DFT results

Zr2Nb (I4/mmm)
functional: LAK
density of electronic states g(E) within roughly 0.2 eV on either side of the Fermi level: 1.748 states/eV per atom
mean carrier speed at the Fermi energy: 3.178 10⁵ m/s